{"compound": "gaseous Rh(EtCp)(chd)", "system": "chd: 1,3-cyclohexadiene", "method": "PBE0-D3(BJ)", "dipole moment of the molecule, μ [D]": 0.51, "E(HOMO) [eV]": -5.54, "theoretical H-L gap [eV]": 5.30, "zero-point vibrational energy (ZPVE) [kJ mol⁻¹]": 698.4, "S°_298 [J/(mol K)]": 473, "harmonic wavenumber of the strongest infrared band [1/cm]": 3025}
{"compound": "neon–barium neutral-atom pair in isolation", "system": "lowest-energy state found, μ > 0 for Ba(δ+) polarity", "method": "scalar-relativistic r2SCAN", "dipole moment at a separation of 1.2 Å [D]": 0.74, "dipole moment at a separation of 1.3 Å [D]": 0.22, "dipole moment at a separation of 1.4 Å [D]": -0.13, "dipole moment at a separation of 1.5 Å [D]": -0.38, "dipole moment at a separation of 1.6 Å [D]": -0.55, "dipole moment at a separation of 1.8 Å [D]": -0.79}
{"compound": "gaseous AlF3(NCMe)", "system": "NCMe: acetonitrile", "method": "PBE0-D3(BJ)", "dipole moment of the molecule, μ [D]": 9.87, "E(HOMO) [eV]": -10.06, "theoretical H-L gap [eV]": 8.71, "zero-point vibrational energy (ZPVE) [kJ mol⁻¹]": 144.8, "S°_298 [J/(mol K)]": 384, "harmonic wavenumber of the strongest infrared band [1/cm]": 884}
{"compound": "gaseous BH2(NiPr2)", "method": "PBE0-D3(BJ)", "dipole moment of the molecule, μ [D]": 2.02, "E(HOMO) [eV]": -7.23, "theoretical H-L gap [eV]": 7.02, "zero-point vibrational energy (ZPVE) [kJ mol⁻¹]": 572.6, "S°_298 [J/(mol K)]": 399, "harmonic wavenumber of the strongest infrared band [1/cm]": 3131}
{"compound": "gaseous Co(SiCl3)(CO)4", "system": "name: tetracarbonyl(trichlorosilyl)cobalt", "method": "ωB97M-V without VV10//ωB97X-D3(BJ)", "permanent dipole moment (PDM) [D]": 2.98}
{"compound": "bromine–silver neutral-atom pair in isolation", "system": "lowest-energy state found, μ > 0 for Ag(δ+) polarity", "method": "scalar-relativistic r2SCAN", "dipole moment at a separation of 0.3 Å [D]": -2.19, "dipole moment at a separation of 0.35 Å [D]": 1.35, "dipole moment at a separation of 0.4 Å [D]": -1.96, "dipole moment at a separation of 0.45 Å [D]": 1.21, "dipole moment at a separation of 0.5 Å [D]": 1.28, "dipole moment at a separation of 0.6 Å [D]": -0.57}
{"compound": "rubidium–cesium neutral-atom pair in isolation", "system": "lowest-energy state found, μ > 0 for Cs(δ+) polarity", "method": "scalar-relativistic r2SCAN", "dipole moment at a separation of 3.75 Å [D]": 1.32}
{"compound": "nickel–tin neutral-atom pair in isolation", "system": "lowest-energy state found, μ > 0 for Sn(δ+) polarity", "method": "scalar-relativistic r2SCAN", "dipole moment at a separation of 1.3 Å [D]": -0.57, "dipole moment at a separation of 1.4 Å [D]": 0.50, "dipole moment at a separation of 1.5 Å [D]": 0.24, "dipole moment at a separation of 1.6 Å [D]": -0.03, "dipole moment at a separation of 1.8 Å [D]": -0.32, "dipole moment at a separation of 2 Å [D]": -0.40}
{"compound": "gaseous GaMe3(AsH3)", "method": "PBE0-D3(BJ)", "dipole moment of the molecule, μ [D]": 2.28, "E(HOMO) [eV]": -7.09, "theoretical H-L gap [eV]": 6.46, "zero-point vibrational energy (ZPVE) [kJ mol⁻¹]": 342.5, "S°_298 [J/(mol K)]": 451, "harmonic wavenumber of the strongest infrared band [1/cm]": 737}
{"compound": "gaseous Ir(Me-amd)(CO)2", "system": "Me-amd: N,N'-dimethylacetamidinate", "method": "PBE0-D3(BJ)", "static dipole moment [D]": 5.13, "HOMO energy (E_HOMO) [eV]": -5.95, "theoretical H-L gap [eV]": 4.58, "zero-point vibrational energy (ZPVE) [kJ mol⁻¹]": 392.1, "absolute entropy at 298 K and standard pressure [J/(mol K)]": 498}
{"compound": "gaseous ZrCl3(OiPr)", "method": "PBE0-D3(BJ)", "dipole moment of the molecule, μ [D]": 3.90, "E(HOMO) [eV]": -8.98, "theoretical H-L gap [eV]": 7.21, "zero-point vibrational energy (ZPVE) [kJ mol⁻¹]": 267.3, "S°_298 [J/(mol K)]": 479, "harmonic wavenumber of the strongest infrared band [1/cm]": 1171}
{"compound": "potassium–tungsten neutral-atom pair in isolation", "system": "lowest-energy state found, μ > 0 for W(δ+) polarity", "method": "scalar-relativistic r2SCAN", "dipole moment at a separation of 0.3 Å [D]": -0.97, "dipole moment at a separation of 0.35 Å [D]": -2.70, "dipole moment at a separation of 0.4 Å [D]": -1.80, "dipole moment at a separation of 0.45 Å [D]": -1.89, "dipole moment at a separation of 0.5 Å [D]": -1.99, "dipole moment at a separation of 0.6 Å [D]": -1.70}